Computed values

Crystal; Space group; Case; Method; Remark; Result
orthorhombic PtAu4Ag; Cmc21, no. 36; -; GGA-PBEsol; without LO-TO splitting; top zone-centre optical mode 169 cm-1
orthorhombic Mg5Pt6Al; Immm, no. 71; Ni-on-Pt substitution (13-fold site), 1 in 12; DFT-LDA; doubtful: it includes the strain energy of another functional's geometry; ΔE_sub 1.32 eV
monoclinic In4Pb3GeTe4; Pm, no. 6; -; r2SCAN+D3(BJ); -; mean atomic volume 36.2 Å³ per atom
Sr2TlInI6; R3; neutral I interstitial, 30-atom cell; TM; -; "total spin magnetic moment of the cell 0.990 μB; maximum spin magnetic moment on a single atom 0.294 μB"
LaPd2Ga; P63/mmc; -; HSE; doubtful: it includes the strain energy of another functional's geometry; formation energy -1.00 eV atom⁻¹
orthorhombic Ti2CrCN2; Immm, no. 71; -; GGA-PBEsol; -; lowest optical-branch frequency at the BZ center (negative for an imaginary mode) 176.9 cm-1
rhombohedral CdSnO3; R-3c, no. 167; -; HSE; -; mean atomic volume 12.3 Å³ per atom
monoclinic ordered HfSe1.5Te0.5; P2/m, no. 10; neutral missing Se atom (site 3 of 3), 24-atom cell; GGA-PBEsol; doubtful: the moment doesn't fit the electron count, so bands are partly filled on this k-mesh; "total spin magnetic moment of the cell 1.643 μB; maximum spin magnetic moment on a single atom 0.232 μB"
rhombohedral SrNiCuZn; R3m, no. 160; Al-on-Zn substitution, 1 in 8; vdW-DF2; doubtful: it includes the strain energy of another functional's geometry; ΔE_sub -0.63 eV
orthorhombic ordered Mg0.5Zn0.5Se; Cmmm, no. 65; -; MGGAC; -; orientationally averaged effective hole mass (harmonic average) 0.771 m0
Sc2SbTe; R3m; -; GGA-PBEsol; -; "D(E) averaged from about 0.2 eV below to about 0.2 eV above EF 0.662 states/eV per atom; average vF 3.007 10⁵ m/s"
hexagonal Hf6PtSe2; P-62m, no. 189; (10-10) facet, 19.2 Å film; r2SCAN+SOC; -; D(E) averaged from about 0.2 eV below to about 0.2 eV above EF 0.638 states/eV per atom